First-principles data

crystal & case & theory & remark & shortest edge of the pseudocubic cell [Å] & middle edge of the pseudocubic cell [Å] & longest edge of the pseudocubic cell [Å] \\
\hline
Be-doped monoclinic Hf0.5Zr0.5O2 (P21/c) with Be on 6.25% of cation sites and charge-compensating vacancies on 3.12% of O sites & fully relaxed, single Hf15Zr15Be2O62 SQS & r2SCAN & not checked against measurements & 5.145 & 5.167 & 5.331 \\
P21/c monoclinic ZrO2 with 12.5% Gd and 6.25% Ge cation-site substitution and 3.12% compensating O-site vacancies & fully relaxed, single Zr26Gd4Ge2O62 SQS & r2SCAN & not checked against measurements & 5.169 & 5.215 & 5.396 \\
monoclinic (P21/c) HfO2 with Al on 6.25% of the cation sites, Si on 3.12% of the cation sites and compensating vacancies on 1.56% of the O sites & stress-free, one quasi-random Hf29Al2SiO63 cell & r2SCAN+rVV10 & not checked against measurements & 5.090 & 5.105 & 5.302 \\
antipolar orthorhombic (Pbca) ZrO2 with Si on 12.5% of the cation sites, with the dopants filling adjacent cation planes in turn, normal to the polar phase's c axis & relaxed lattice, Zr28Si4O64 simulation cell & r2SCAN+rVV10 & not checked against measurements & 5.020 & 5.050 & 5.225 \\
Ga,F-codoped t-Hf0.5Zr0.5O2 (P42/nmc) with 6.25% Ga on the cation sublattice and 3.12% F on the anion sublattice & fully relaxed, single Hf15Zr15Ga2O62F2 SQS & PBEsol & not checked against measurements; the tetragonal cell is distorted, and is tetragonal only on average; the atoms moved further after the cell was relaxed, which leaves some stress & 5.056 & 5.059 & 5.192 \\
monoclinic (P21/c) Hf0.5Zr0.5O2 with La on 6.25% of the cation sites, Si on 3.12% of the cation sites and compensating vacancies on 1.56% of the O sites & stress-free, one quasi-random Zr15Hf14La2SiO63 cell & HSE06 & not checked against measurements & 5.191 & 5.200 & 5.364 \\
P21/c HfO2 co-doped with 12.5% Y on the cation sublattice and 6.25% F on the anion sublattice & fully relaxed, single Hf28Y4O60F4 SQS & HSE06 & not checked against measurements & 5.187 & 5.198 & 5.344 \\
antipolar orthorhombic (Pbca) Hf0.5Zr0.5O2 with Te on 3.12% of the cation sites & stress-free, one quasi-random Zr16Hf15TeO64 cell & PBEsol & not checked against measurements & 5.016 & 5.069 & 5.241 \\
monoclinic HfO2 (space group P21/c) with 75% Zr on the cation sublattice, the dopants stacked plane by plane in adjacent cation planes perpendicular to the c axis of the polar phase & relaxed lattice, Zr24Hf8O64 simulation cell & LDA & - & 5.075 & 5.171 & 5.234 \\
P42/nmc-phase HfO2 whose cation sites are 6.25% Ca and whose O sites are 3.12% vacant, the vacancies compensating the dopant & epitaxially strained to the (111) plane of the polar phase at -2% biaxial strain, in its own lowest-energy orientation, single Hf30Ca2O62 SQS & r2SCAN & not checked against measurements; the tetragonal cell is distorted, and is tetragonal only on average & 5.078 & 5.110 & 5.134 \\
non-polar orthorhombic (Pbcn) HfO2 with Al on 12.5% of the cation sites and compensating vacancies on 3.12% of the O sites, with the dopants filling adjacent cation planes in turn, normal to the polar phase's c axis & relaxed lattice, Hf28Al4O62 simulation cell & r2SCAN+rVV10 & not checked against measurements & 4.891 & 5.118 & 5.615 \\
La,Gd-codoped t-ZrO2 (P42/nmc) with 3.12% La and 3.12% Gd on the cation sublattice and 1.56% of O sites vacant for charge compensation & fully relaxed, single Zr30LaGdO63 SQS & r2SCAN & not checked against measurements & 5.121 & 5.126 & 5.238 \\